Calculated properties

compound	space group	method	bulk elastic modulus [GPa]
AlSiPS	P3m1	r2SCAN+rVV10	37
Al₉Pt₃Y₂	C2/c	r2SCAN	128